According to transition-state theory on r2SCAN+rVV10 (no better than guessing on published processes), the initial uptake of MoCl5 after the inhibitor 3-hexyne (100 Pa; a full layer wherever it stays) on clean Co(0001) vs. amorphous SiO2 with 4.1 OH/nm² (under 10 Pa of precursor) (remark: this method missed its lab check on sticking probabilities; first steps on ideal surfaces, not a film's selectivity; one patch of a glass that a learned potential made; the slab has a lower form; this approach missed its lab check on selectivity; uptake on Co(0001) is rough; uptake on SiO2 may be too low) has a log10 of the ratio of the uptake rate on Co(0001) to that on SiO2 at 250 °C of 0.6.